Simulation summary

[harmonic transition-state theory on r²SCAN+rVV10//rev-vdW-DF2] SiCl(CH3)3* dissociation into SiCl(CH3)2* and CH3* on Ir(111) (remark: the same calculation in rev-vdW-DF2 missed its lab check on barriers; a lower path, on which other bonds change too, may exist): log10 of the forward rate constant in s⁻¹ (200 °C) = -3.5, log10 of the forward rate constant in s⁻¹ (300 °C) = -0.9, log10 of the forward rate constant in s⁻¹ (400 °C) = 1.0, log10 of the backward rate constant in s⁻¹ (300 °C, per site at unit coverages) = -11.2, log10 of the reaction probability per collision from the gas (300 °C) = -10.0
[r²SCAN] low-density a-InGaZnO4 (ρ = 4.75 g/cm³), O atom (bonded to 1 In and 2 Ga; 3.51 Å from the defect) at interstitial H (charge -1; as H on metal; nearest metals Zn at 1.7 Å, In at 2.1 Å, Zn at 2.9 Å, In at 2.9 Å and Ga at 3.3 Å) (remark: such values missed their lab check; a learned potential made the glass; usually not the lowest form at this charge): quadrupole coupling C_Q of ¹⁷O = 5.58 MHz, field-gradient asymmetry η = 0.52
[r²SCAN] bixbyite In2O3 in Ia-3, Pd on In's site, on the 8a site with 6 O neighbours at a mean 2.18 Å (remark: the spin is unsure): unpaired electrons (charge +1) = 0.0, unpaired electrons (charge 0) = 1
[harmonic transition-state theory on optB88-vdW//rev-vdW-DF2] the reaction CoH* → Co* + H* on Co(0001) (remark: the same calculation in rev-vdW-DF2 missed its lab check on barriers; the saddle is mainly another motion than the bond's breaking): log10 of the forward rate constant in s⁻¹ (200 °C) = 12.6, log10 of the forward rate constant in s⁻¹ (300 °C) = 12.7, log10 of the forward rate constant in s⁻¹ (400 °C) = 12.8, log10 of the backward rate constant in s⁻¹ (300 °C, per site at unit coverages) = 10.4
[binary-encounter-Bethe (BEB) theory on Hartree-Fock orbitals with an ωB97M-V threshold] gaseous Si(NCO)3, name: tris(isocyanato)silicon (remark: not checked against measurements): peak total electron-impact ionization cross section = 13.9 Å², electron energy at the peak of the ionization cross section = 93 eV
[r²SCAN-D4//ωB97X-D3(BJ)] gas-phase dissociative ionization e⁻ + AlBr3(PMe3) → AlBr2(PMe3)⁺ + Br + 2 e⁻ (remark: not checked against measurements): thermochemical threshold energy at 0 K = 10.16 eV
[HISS] amorphous indium zinc oxide (1:1 In:Zn) with one O replaced by N, threefold O site in the pristine host, with Zn at 1.96 Å and In at 2.02 and 2.14 Å (remark: a learned potential made the glass; not checked against measurements, and a related check on crystals missed; one site in one model): transition level below conduction band (+1/-1) = 0.68 eV, transition level above valence band (+1/-1) = 2.29 eV
[B2GP-PLYP-D3(BJ)//ωB97X-D3(BJ)] gas-phase dissociative electron attachment e⁻ + nOctSH → CH3CH2CH2CH2CH2CH2CH2CH2 + SH⁻, parent molecule: 1-octanethiol (remark: not checked against measurements): thermochemical threshold energy at 0 K = 0.89 eV
[r²SCAN+rVV10] free-standing (001) slab of monoclinic (P21/c) ZrO2 with 12 cation layers, before adsorption (remark: not checked against measurements): surface stress along the cell's 5.13 Å edge (positive if tensile) = 2.84 N/m, surface stress perpendicular to the cell's 5.13 Å edge (positive if tensile) = 4.30 N/m, magnitude of the shear surface stress along the cell's 5.13 Å edge = 5.23 N/m
[scalar-relativistic Hartree-Fock] an isolated pair of neutral Os and Pb atoms, lowest electronic state found, relative to the separate atoms (remark: not checked against measurements): interaction energy (0.45 Å apart) = 8156.7 eV, interaction energy (0.5 Å apart) = 5652.3 eV, interaction energy (0.6 Å apart) = 2938.4 eV, interaction energy (0.7 Å apart) = 1647.6 eV, interaction energy (0.8 Å apart) = 965.6 eV, interaction energy (0.9 Å apart) = 586.5 eV
[scalar-relativistic LDA] an isolated pair of neutral Ga and Kr atoms, lowest electronic state found, classical scattering by the repulsive part of the potential, by centre-of-mass energy (remark: not checked against measurements): momentum-transfer cross section (at 100 eV) = 4.12 Å², momentum-transfer cross section (at 300 eV) = 2.49 Å², momentum-transfer cross section (at 1000 eV) = 1.38 Å², momentum-transfer cross section (at 3000 eV) = 0.720 Å²
[PBE0-D3(BJ)/SMD//B3LYP-D4] aqueous cleavage of the Si-H bond of Si(SiH3)(NH2)(OH)-H (a cluster model of silicon with nitrogen) by F⁻, extra explicit waters: 3, etchant: 1 M, mechanism: associative (remark: this method missed its lab check): Gibbs energy of the third intermediate relative to the separated reactants (adduct, 25 °C) = 25.9 kJ/mol, Gibbs energy of the fourth transition state relative to the separated reactants (Si-H breaks, 25 °C) = 65.9 kJ/mol, Gibbs energy of the fourth intermediate relative to the separated reactants (with the bond broken and a new group on the center, 25 °C) = 30.9 kJ/mol, Gibbs energy of the fifth transition state relative to the separated reactants (H transfer, 25 °C) = 34.4 kJ/mol, Gibbs energy of the product complex relative to the separated reactants (25 °C) = -52.5 kJ/mol
[rev-vdW-DF2//r²SCAN+rVV10] amorphous Al2O3 surface bearing 7.2 OH groups per nm², reaction O-H* + SiH3(nBu) → O-SiH2(nBu)* + H2 (SiH3(nBu) = butylsilane), A = 1.11 nm² per cell (remark: r2SCAN+rVV10 missed its lab check on barriers; a higher saddle may lie on the way; includes a surface proton's move; one patch of a glass that a learned potential made; the slab has a lower form): activation barrier (from the adsorbed state) = 0.88 eV
[HSE06 ΔSCF on r²SCAN+rVV10 geometries] α-cristobalite SiO2(101) surface with 4.9 single silanol groups per nm², O atom (in a molecule with no bond to the surface; bonded to H and C; donating an H bond to O) of intact adsorbed acetic acid, at a coverage of 0.61/nm² (remark: its lab check passed, but had no case like this): core-level O 1s binding energy (from the vacuum level of the adsorbate-free surface, calibrated to one measured line) = 539.69 eV, core-level O 1s binding-energy shift (relative to the substrate's own line) = 1.74 eV
[r²SCAN on r²SCAN+rVV10 geometries] slab model of the orthorhombic Pca21 HfO2 (001) surface (free-standing, 6 cation layers), polar c axis, 3 H2O adsorbed on each surface per 26 Å² cell, surfaces labeled by the as-cut polarization (remark: not checked against measurements): energy of the crystal that it was cut from relative to the bulk monoclinic (P21/c) phase = 61.7 meV per cation
[rev-vdW-DF2] C/NiSi(010) (atomic adlayer, Ni/Si-terminated surface, b < a < c), in-plane cell area 1.16 nm² (remark: the surface itself rearranges): work function (8.7 per nm²) = 4.97 eV, mean Bader charge per adsorbate (8.7 per nm²) = -1.84 e, work function (10.4 per nm²) = 5.08 eV, mean Bader charge per adsorbate (10.4 per nm²) = -1.84 e, work function (11.3 per nm²) = 5.06 eV, mean Bader charge per adsorbate (11.3 per nm²) = -1.77 e
[r²SCAN+rVV10//rev-vdW-DF2] breakup of surface-bound TiHN into an adsorbed TiN fragment and one hydrogen adatom on the nitrogen/titanium-terminated (100) face of TiN (remark: this method puts whole depositions too far uphill): reaction energy (each species adsorbed separately) = 1.02 eV
[transition-state theory on r²SCAN+rVV10] FSG dielectric (SiOF) with [F] = 7 at.% (Si36F8O68), reaction Si-F + H2 → Si-H + HF of one molecule with one Si-F bond, attack at Si with bonds of 1.59 Å to F and 1.60, 1.60 and 1.62 Å to O, leaving F attached to 1 Si, at one 1.59 Å bond selected for a low-energy TS (remark: not checked against measurements; the glass is a bond-switching model; no tunnelling or back reaction): log10 of the prefactor in s⁻¹ (including the zero-point term, 900 °C) = 8.9
[transition-state theory on rev-vdW-DF2//r²SCAN+rVV10 (no better than guessing on published processes)] bare Mo(110) versus amorphous Si3N4 with 4.3 NH2 and 4.3 NH per nm², initial uptake of MoCl5 after the inhibitor methanesulfonic acid (100 Pa; a layer with a one-molecule gap in each cell wherever it stays), precursor at 10 Pa (remark: this method missed its lab check on sticking probabilities; first steps on ideal surfaces, not a film's selectivity; one patch of a glass that a learned potential made; the limits are for a further step that takes 1 s or no time; the slab has a lower form; this approach missed its lab check on selectivity; uptake on Mo(110) is rough; uptake on Si3N4 is rough): lower limit of log10 of the uptake rate on Mo(110) over that on Si3N4 (550 °C) = -5.7, upper limit of log10 of the uptake rate on Mo(110) over that on Si3N4 (550 °C) = 5.1
[RPBE] Ni5Al3 in Cmmm, no. 65, axes labelled so that a is shorter than b (remark: not checked against measurements): Schottky defect formation energy per formula unit (defects far apart) = 8.69 eV, antisite pair formation energy (defects far apart) = 0.83 eV, Ni Frenkel pair formation energy (defects far apart) = 4.29 eV, Al Frenkel pair formation energy (defects far apart) = 5.38 eV
[scalar-relativistic Hartree-Fock] isolated system of one neutral indium atom and one neutral gold atom, lowest state found, impact parameter b = 0, vs. Ecm (remark: not checked against measurements): distance of closest approach (at 1 eV) = 2.122 Å, distance of closest approach (at 3 eV) = 2.001 Å, distance of closest approach (at 10 eV) = 1.794 Å, distance of closest approach (at 30 eV) = 1.559 Å, distance of closest approach (at 100 eV) = 1.278 Å, distance of closest approach (at 300 eV) = 1.016 Å
[GGA-PBEsol] monoclinic (P21/c) Hf0.5Zr0.5O2 with Ti on 6.25% of the cation sites, clamped to the polar phase's (111) plane at +1% biaxial strain, in its own lowest orientation, one quasi-random Hf15Zr15Ti2O64 cell (remark: not checked against measurements): shortest edge of the pseudocubic cell = 4.904 Å, middle edge of the pseudocubic cell = 5.067 Å, longest edge of the pseudocubic cell = 5.278 Å
[r²SCAN] a-InGaZnO (In:Ga:Zn = 3:1:1) with one O atom replaced by F, net charge +1, threefold-coordinated fluoride, F–In distances 2.19, 2.24, 2.39 Å (remark: a learned potential made the glass): highest harmonic wavenumber of the defect's atoms, with the host held = 373 cm-1, Bader charge of that F = -0.80 e
[r²SCAN ΔSCF on r²SCAN+rVV10 geometries] Ru(0001), with a quarter layer of O in hcp hollows (2×2), F atom (bonded to C; one of 6 alike) of intact adsorbed hexafluoroacetylacetone (enol), coverage 0.99 per nm² (remark: its lab check passed, but had no case like this): core-level F 1s binding energy (from the Fermi level, calibrated to one measured line) = 687.23 eV